## tetragonal Bi4 In15 Sb1 (P4/mmm, tetragonal), 121Sb Mössbauer parameters
r²SCAN+rVV10 results
isomer shift at Sb nuclei (InSb standard): -2.85 mm/s
Sb Mössbauer quadrupole coupling constant e²qQ: -0.77 mm/s

## tetragonal Mg1 Pt5 Sb1 (P4/mmm, tetragonal), 121Sb Mössbauer parameters
r²SCAN results
isomer shift at Sb nuclei (InSb standard): 2.50 mm/s
Sb Mössbauer quadrupole coupling constant e²qQ: 0.29 mm/s
main component Vzz of the EFG tensor at Sb: -0.66 ×10²¹ V/m²
quadrupole asymmetry parameter for antimony: 0.00

## hexagonal As3 Co6 Mg1 Sb1 (P-6m2, hexagonal), 121Sb Mössbauer parameters
r²SCAN results
isomer shift at Sb nuclei (InSb standard): 3.17 mm/s
Sb Mössbauer quadrupole coupling constant e²qQ: 1.48 mm/s
main component Vzz of the EFG tensor at Sb: -3.37 ×10²¹ V/m²
quadrupole asymmetry parameter for antimony: 0.03

## monoclinic Ba2 Ce1 O6 Sb1 (C2/m, monoclinic), 121Sb Mössbauer parameters
r²SCAN results
isomer shift at Sb nuclei (InSb standard): 8.07 mm/s
Sb Mössbauer quadrupole coupling constant e²qQ: 0.09 mm/s
main component Vzz of the EFG tensor at Sb: 0.22 ×10²¹ V/m²
quadrupole asymmetry parameter for antimony: 0.98